Crystal	Symmetry	System	Theory	Remark	Result
reduced-density amorphous InGaZnO$_{4}$ (ρ = 5.53 g cm⁻³)	-	O atom (bonded to 1 In, 1 Ga and 2 Zn at 1.83 to 2.49 Å), defect-free, melt-quenched sample 6	r2SCAN	such values missed their lab check; a learned potential made the glass	¹⁷O quadrupolar coupling constant C_Q 4.08 MHz; electric-field-gradient (EFG) asymmetry η 0.83
gaseous Mn(iPr-amd)⁻	-	sextet, anion of: (N,N'-diisopropylacetamidinato)manganese	ωB97X-D3(BJ)	-	Hirshfeld charge of the manganese atom -0.42 e; Hirshfeld charge on the N,N'-diisopropylacetamidinato ligand -0.58 e; Hirshfeld spin density on Mn 4.90; Hirshfeld spin population on the N,N'-diisopropylacetamidinato ligand 0.10
orthorhombic iridium silicide Ir$_{2}$Si	#62	r2SCAN-relaxed structure, b < a < c	HSE06 + Boltzmann transport with a constant relaxation time	the same calculation in r2SCAN missed its lab check on Hall coefficients for a constant mean free path; a component's sign depends on the scattering that is assumed	ordinary low-field Hall coefficient R$_{H}$ for B ∥ a at 295 K (negative for electrons) 4.71 ×10⁻¹⁰ m³/C; ordinary Hall coefficient R$_{0}$ at 295 K in a weak field parallel to b (negative for electron-like carriers) 0.997 ×10⁻¹⁰ m³/C; normal Hall coefficient at 295 K in a weak magnetic field parallel to c (negative for n-type conduction) 0.429 ×10⁻¹⁰ m³/C; directionally averaged low-field Hall coefficient R$_{0}$ at T = 295 K 2.05 ×10⁻¹⁰ m³/C
an isolated pair of neutral Rh and Os atoms	-	lowest electronic state found, head-on collision, by centre-of-mass energy	scalar-relativistic r²SCAN	not checked against measurements	closest-approach distance at 300 eV 0.955 Å; closest-approach distance at 1000 eV 0.728 Å; closest-approach distance at 3000 eV 0.536 Å
aqueous half-reaction [Co(H2O)6]³⁺ + e⁻ ⇌ [Co(H2O)6]²⁺	-	-	LC-ωPBE-D3(BJ)/SMD//B3LYP-D4 with no outer waters and a literature proton hydration energy	the same calculation in ωB97M-V/SMD missed its lab check; the method's mean absolute error on like measurements is 0.44 V	standard potential E° vs. SHE 2.76 V
a-Si$_{3}$N$_{4}$ with 4.3 NH$_{2}$/nm² and 4.3 NH/nm²	-	reaction CH3O3S* + H2O → MeSO3H + OH* at a full inhibitor layer of methanesulfonic acid (bound by MeSO3H + NH2* → CH3SO3* + NH3; 3.4 per nm²), at a gas pressure of 10 Pa, in a 1.16 nm² simulation cell	transition-state theory on HSE06-D3(BJ)//r²SCAN+rVV10	r2SCAN+rVV10 missed its lab check on layers' densities and losses; its edge-sharing tetrahedra may be unusually reactive; one patch of a glass that a learned potential made; the loss may only thin the layer; the slab has a lower form	common logarithm of the net per-site reaction rate in s⁻¹ at 150 °C, competition from other reactions ignored -14.3; common logarithm of the net per-site reaction rate in s⁻¹ at 250 °C, competition from other reactions ignored -11.5; common logarithm of the net per-site reaction rate in s⁻¹ at 350 °C, competition from other reactions ignored -9.5; common logarithm of the net per-site reaction rate in s⁻¹ at 450 °C, competition from other reactions ignored -8.1
alpha-quartz silicon dioxide	#154	complex of nitrogen incorporated on the oxygen sublattice and nitrogen incorporated on the oxygen sublattice, charge +1, spin 1/2, about C1 symmetry, nucleus: O with 2 Si at 1.60 to 1.62 Å, 2.74 Å from the atom with the most spin	r²SCAN on HSE06 geometries	-	¹⁷O nuclear quadrupole coupling e²Qq/h -5.13 MHz; local spin population from Voronoi analysis 0.024 electrons
4H-silicon carbide	-	titanium interstitial, in the lowest-lying minimum on its diffusion path	HSE06	not checked against measurements	relaxation volume of the defect with charge +2, electron chemical potential at the VBM 12.2 Å3; defect relaxation volume in charge state +2 at E$_{F}$ = E$_{CBM}$ 13.0 Å3
aqueous Si–N cleavage of the Si(OH)$_{3}$-NH$_{2}$ cluster model of SiN_x with water as the reactant and H$_{3}$PO$_{4}$ as the promoter	-	plus 3 explicit H2O, etchant conc. 1 M, proceeding associatively	ωB97M-V/SMD//B3LYP-D4	this method missed its lab check	free energy of the pre-reaction complex with respect to the isolated reactants at 25 °C -10.2 kJ mol⁻¹; activation free energy from the separated reactants to the first transition state (Si–O bond formation) at 25 °C 21.2 kJ mol⁻¹; relative free energy ΔG of the adduct IM1 at 25 °C (separated reactants taken as zero) 0.9 kJ mol⁻¹; G$_{rel}$ of intermediate 2 (adduct, 25 °C, reference: reactants at infinite separation) -5.3 kJ mol⁻¹; Gibbs free energy of TS3 (Si-N bond cleavage) relative to the separated reactants at 25 °C 3.9 kJ mol⁻¹; Gibbs energy ΔG of the post-reactive complex relative to the reactants at infinite separation (25 °C) -64.1 kJ mol⁻¹
YAgSb2	P4/nmm	r2SCAN structure	r²SCAN with spin–orbit coupling + Boltzmann transport with a constant mean free path	the same calculation in r2SCAN missed its lab check; may not be converged; so anisotropic that a polycrystal's value can lie far from the mean	apparent charge-carrier density from the modulus of the mean Hall constant at 295 K 0.504 ×10²² cm⁻³; μ$_{H}$/λ at 295 K (mean free path λ in nm) 4.41 cm²/(V s)
wurtzite AlN with In on 33.3% of the cation sites	-	(0001) film at +1% biaxial strain, one quasi-random Al32In16N48 cell	r²SCAN+rVV10	-	average AIM (Bader) charge of Al 2.49 e; average AIM (Bader) charge of In 1.55 e; average AIM (Bader) charge of N -2.18 e
Al(C2H5)2Cp adsorbed on Al/Ir-terminated IrAl(110)	-	-	rev-vdW-DF2	-	ΔZPE of adsorption 0.03 eV; q$_{ads}$ (Bader) 0.05 e; ΔΦ (after minus before adsorption) at one adsorbate per 1.79 nm² -0.68 eV; largest harmonic frequency of the adsorbed species 3070 cm^-1
amorphous In-Ga-Zn oxide (In:Ga:Zn = 2:1:1)	-	O atom (bonded to 3 In and 1 Zn; 3.23 Å from the defect) at an O vacancy (charge +2; the missing O was bonded to 1 In, 2 Ga and 1 Zn; nearest metals Ga at 2.1 Å, Ga at 2.2 Å, In at 2.7 Å, Ga at 3.0 Å and Zn at 3.1 Å)	LAK on r²SCAN geometries	such values missed their lab check; a learned potential made the glass; includes a lasting rearrangement of the glass	¹⁷O quadrupolar coupling constant C_Q 4.36 MHz
H-loss channel forming CF$_{3}$S⁻ in DEA to gaseous CF$_{3}$SH	-	parent molecule: trifluoromethanethiol	CCSD(T)//ωB97X-D3(BJ)	not checked against measurements	thermochemical threshold at 0 K 0.53 eV
a-Si:H (10% H, H$_{12}$Si$_{108}$ cell)	-	reaction Si-Si + H2 → Si-H + H-Si of one molecule with one Si-Si bond, one site selected for a low TS, d(Si–Si) = 2.37 Å, neighbors: 4 Si (attacked atom), 4 Si (leaving atom), angles to the bond at the leaving atom = 84°, 121°, 131°	PBE0-D3(BJ) on r²SCAN+rVV10 geometries	a learned potential made the glass	calculated band gap at Γ of the host cell before the molecule is added 2.23 eV; calculated zone-centre energy gap of the cell before the neighbouring molecule reacts 2.22 eV; calculated E$_{g}$(Γ) of the product cell 2.31 eV
baddeleyite-type hafnium dioxide	-	complex of nitrogen incorporated on the oxygen sublattice and the hydrogen interstitial, charge +2, at a 3-fold site of O, C1 symmetry, local vibrational mode: the 2nd highest of 3, a bend or wag of H across its bond to N	HSE06 at r²SCAN's lattice	-	harmonic wavenumber ν̃ 1482 cm^-1
octafluorocyclobutane adsorbed on a free sheet of graphene	-	adsorbed without dissociation, 0.77/nm²	r²SCAN+rVV10	-	adsorbate net charge from Bader analysis -0.03 e; change in surface work function due to the adsorbate -0.03 eV
2H-WS$_{2}$ (P63/mmc) substitutionally doped with arsenic to 3.7×10²⁰ cm⁻³ (1% of the sulfur sites)	-	bulk layered structure, periodically repeated neutral impurities, r2SCAN+rVV10 lattice of the pure host, spin-orbit coupling not included	TASK on r²SCAN+rVV10 geometries	not checked against measurements	impurity scattering potential for holes (rms matrix element times cell volume) at q = 0.46 Å⁻¹ and 0.34 eV from the valence band edge 97 eV Å³
gas-phase reaction GeCl3(OiPr) → GeCl3(OH) + propene	-	-	ωB97M(2)//PBE0-D3(BJ)	not checked against measurements	enthalpy of reaction at 298 K 71.0 kJ mol⁻¹
Nb7P4	C2/m	r2SCAN structure, axes b < c < a	r2SCAN	-	Fermi velocity averaged over the Fermi surface 3.07 ×10⁵ m/s
3C-SiC (space group F-43m) doped with 1.8×10²¹ cm⁻³ Sb occupying 3.7% of the Si sites	-	without spin-orbit coupling, periodic arrangement of neutral dopant atoms, undoped bulk r2SCAN cell dimensions	r2SCAN	not checked against measurements	Fermi level position above the conduction band edge of the undoped host in the rigid-band approximation (RBA) at the same electron count 0.711 eV; g(E$_{F}$) of the undoped host in the rigid-band model at equal electron concentration 4.3e+21 per eV per cm³
K–Pb pair (neutral atoms, isolated)	-	lowest-energy electronic solution found, vs. two non-interacting atoms	scalar-relativistic LDA	not checked against measurements	pair interaction energy at an interatomic distance of 0.7 Å 729.1 eV; pair interaction energy at an interatomic distance of 0.8 Å 444.6 eV; pair interaction energy at an interatomic distance of 0.9 Å 282.6 eV
amorphous In-Ga-Zn oxide (In:Ga:Zn = 2:1:2)	-	Zn atom (neighbours O at 1.89, 1.90 and 1.97 Å; nearest metal Ga at 2.89 Å; 2.1 Å from the defect) at an O vacancy (charge +1; the missing O was bonded to 1 In, 1 Ga and 1 Zn; nearest metals Ga at 1.9 Å, Zn at 2.1 Å, Zn at 2.6 Å, In at 3.0 Å and Ga at 3.7 Å)	LAK on r²SCAN geometries	not checked against measurements; a learned potential made the glass; the isotropic part lacks core polarization; this form is never the stable one in HSE06	a$_{iso}$(⁶⁷Zn) 94.0 MHz; smallest-magnitude ⁶⁷Zn A-tensor principal component 83.0 MHz; principal ⁶⁷Zn hyperfine coupling constant of intermediate magnitude 87.0 MHz; largest-magnitude principal component of the zinc-67 hyperfine interaction 113 MHz
In-Ga-Zn oxide (amorphous, 1:1:4 metal atomic ratio)	-	Ga atom (neighbours O at 1.92, 1.94, 1.94 and 2.03 Å; nearest metal Zn at 2.80 Å; 1.77 Å from the defect) with the most spin in its sphere at an O vacancy (charge +1; the missing O was bonded to 1 In, 1 Ga and 2 Zn; nearest metals Ga at 1.8 Å, Zn at 2.2 Å, In at 2.5 Å, Zn at 2.6 Å and Zn at 3.2 Å)	r2SCAN	a learned potential made the glass; this form is never the stable one in HSE06	atomic s spin population ρ$_{s}$ in the PAW sphere 0.085 electrons; p spin population ρ$_{p}$ inside the atom's PAW sphere 0.076 electrons; d-orbital spin population in the atom's PAW sphere 0.013 electrons
rutile titania	#136	hydrogen interstitial	r²SCAN with HSE06 band edges	a further charge may be stable; not checked against measurements	upper limit of the stable charge-state range 1 e; minimum stable charge state 0.00 e
electron-induced dipolar dissociation of gaseous Si(CF$_{3}$)F into F⁻ and rearranged Si(CF$_{3}$)⁺	-	-	r²SCAN-D4//ωB97X-D3(BJ)	not checked against measurements	thermochemical threshold at 0 K 9.62 eV
clean (10$\bar{1}$0)-oriented AlN surface	-	C atom (in CH3; bonded to 3 H, and to Al of the surface) of reacted SiMe3(NMe2) (split into C4H12NSi (on Al and N) and CH3 (on Al)), surface concentration Γ = 1.08 nm⁻²	r²SCAN ΔSCF on r²SCAN+rVV10 geometries	not checked against measurements; other products may be lower	C 1s binding energy shift vs. C bound to 3 H and Si in gas-phase DMATMS -1.68 eV; C 1s BE shift (initial-state only, vs. C bound to 3 H and Si in TMSDMA gas) -0.23 eV; C 1s final-state shift relative to C bonded to 3 H and Si in gas-phase DMATMS -1.45 eV
amorphous ZrO$_{2}$ layer deposited on amorphous Al$_{2}$O$_{3}$	-	int. 1	HISS	one small model of the interface; the same calculation in HSE06 missed its lab check	hole barrier from the VBM of amorphous ZrO$_{2}$ to the VBM of amorphous Al$_{2}$O$_{3}$ (valence band offset) 0.12 eV; height of the amorphous Al$_{2}$O$_{3}$ conduction band edge above that of amorphous ZrO$_{2}$ 0.53 eV
gas-phase reaction AlH2(OEt) → AlH2 + OEt	-	-	ωB97M(2)//PBE0-D3(BJ)	not checked against measurements	bond strength as the dissociation enthalpy at T = 298 K 486.0 kJ mol⁻¹
gas-phase ion-pair formation e⁻ + HfBr(NMe2) → HfBr⁺ + NMe2⁻ + e⁻	-	-	ωB97M-V//ωB97X-D3(BJ)	not checked against measurements; the spin-orbit correction may lower a closed shell slightly too much; spin-contaminated	thermochemical threshold at 0 K 10.52 eV
cubic Sc-Pd compound ScPd	#221	r²SCAN geometry	LAK	-	ρλ at constant λ 7.83 ×10⁻¹⁶ Ω m²
In-Ga-Zn oxide (amorphous, 2:3:1 metal atomic ratio)	-	O atom (neighbours Ga at 1.87 Å (which has 4 O), Ga at 1.88 Å (4 O), Zn at 2.03 Å (4 O); 2.4 Å from the defect) at interstitial H (charge 0; as H on metal; nearest metals Zn at 1.8 Å, Ga at 2.2 Å, In at 2.5 Å, Ga at 3.2 Å and Ga at 3.4 Å)	LAK on r²SCAN geometries	a learned potential made the glass; the structure isn't a minimum in HSE06; this form is never the stable one in HSE06	atomic s spin population ρ$_{s}$ in the PAW sphere 0.003 electrons; p spin population ρ$_{p}$ inside the atom's PAW sphere 0.045 electrons